DFT results

r²SCAN run on V5Mo4Re (P4/mmm) finished: electric field gradient Vzz at Re = -4.21 ×10²¹ V/m², electric field gradient asymmetry η at the rhenium nucleus = 0.00, abs(CQ) for Re = 198 MHz, highest nuclear quadrupole resonance frequency of rhenium = 59.3 MHz
r²SCAN run on RaUO4 (Pbcm) finished: electric field gradient Vzz at Ra = 13.7 ×10²¹ V/m², electric field gradient asymmetry η at the radium nucleus = 0.61, electric field gradient Vzz at U = 45.2 ×10²¹ V/m², electric field gradient asymmetry η at the uranium nucleus = 0.38
r²SCAN+U run on TlBa2Cu2AmO7 (Pmm2) finished: electric field gradient Vzz at Tl = -41.3 ×10²¹ V/m², electric field gradient asymmetry η at the thallium nucleus = 0.74, electric field gradient Vzz at Ba = -5.19 ×10²¹ V/m², electric field gradient asymmetry η at the barium nucleus = 0.19, abs(CQ) for Ba = 29.6 MHz, highest nuclear quadrupole resonance frequency of barium = 14.9 MHz
r²SCAN+U run on K2SrPuO4 (P2/m) finished: electric field gradient Vzz at Sr = 10.1 ×10²¹ V/m², electric field gradient asymmetry η at the strontium nucleus = 0.65, abs(CQ) for Sr = 74.5 MHz, highest nuclear quadrupole resonance frequency of strontium = 12.0 MHz
r²SCAN run on filled skutterudite Co4SnSb12 finished: electric field gradient Vzz at Co = -1.67 ×10²¹ V/m², electric field gradient asymmetry η at the cobalt nucleus = 0.00, abs(CQ) for Co = 17.0 MHz, highest nuclear quadrupole resonance frequency of cobalt = 3.64 MHz, electric field gradient Vzz at Sn = 0.00 ×10²¹ V/m², electric field gradient Vzz at Sb = -17.9 ×10²¹ V/m²
r²SCAN+U run on Cd2PuO5 (Cmcm) finished: electric field gradient Vzz at Cd = 5.35 ×10²¹ V/m², electric field gradient asymmetry η at the cadmium nucleus = 0.01
r²SCAN+rVV10 run on PbGaBrCl4 (C2/m) finished: electric field gradient Vzz at Pb = 23.6 ×10²¹ V/m², electric field gradient asymmetry η at the lead nucleus = 0.73, electric field gradient Vzz at Ga = -2.25 ×10²¹ V/m², electric field gradient asymmetry η at the gallium nucleus = 0.36, abs(CQ) for Ga = 9.29 MHz, highest nuclear quadrupole resonance frequency of gallium = 4.74 MHz
r²SCAN+rVV10 run on Tl2BiInCl6 (R3) finished: electric field gradient Vzz at Bi = -4.87 ×10²¹ V/m², electric field gradient asymmetry η at the bismuth nucleus = 0.00, abs(CQ) for Bi = 49.7 MHz, highest nuclear quadrupole resonance frequency of bismuth = 8.28 MHz, electric field gradient Vzz at In = 1.11 ×10²¹ V/m², electric field gradient asymmetry η at the indium nucleus = 0.00